MACE-MPA-0+D3(BJ) (machine-learned potential) run on Cd2Bi2O4BrCl in Pm finished: E_f = -1.39 eV per atom
PET-OMat-S (machine-learned potential) run on TiCuAl3 in P3m1 finished: E_f = -0.14 eV per atom
rev-vdW-DF2 run on SnPtSe4 in P2/m (remark: doubtful: it includes the strain energy of another functional's geometry) finished: E_f = -0.34 eV per atom
PET-MAD-S 1.6 (machine-learned potential) run on Pb4S3Se in R-3m finished: E_f = -0.70 eV per atom
PET-OMat-S (machine-learned potential) run on CoCuSi4 in R-3m finished: E_f = -0.15 eV per atom
DFT (LDA) run on HfTa3Se3O5 in Pmm2 (remark: doubtful: it includes the strain energy of another functional's geometry) finished: E_f = -2.26 eV per atom
PET-OMAD-S (machine-learned potential) run on GeSi2N4 in Pm finished: E_f = -0.88 eV per atom
DFT-r2SCAN run on Ru5Rh in C2/m (remark: doubtful: it includes the strain energy of another functional's geometry) finished: E_f = 0.09 eV per atom
DFT-PBEsol run on GaYO3 in R-3c (remark: doubtful: it includes the strain energy of another functional's geometry) finished: E_f = -2.80 eV per atom
DFT (LDA) run on SnGeS2Se2 in Pm (remark: doubtful: it includes the strain energy of another functional's geometry) finished: E_f = -0.30 eV per atom
r2SCAN+rVV10 run on TiSi in Cmmm (remark: doubtful: it includes the strain energy of another functional's geometry) finished: E_f = -0.55 eV per atom [measured: TiSi (Pnma): formation enthalpy = -39.2 kcal/mol (298 K)]
PBE+D3(BJ) run on K2SeBr3Cl3 in R-3m finished: E_f = -1.20 eV per atom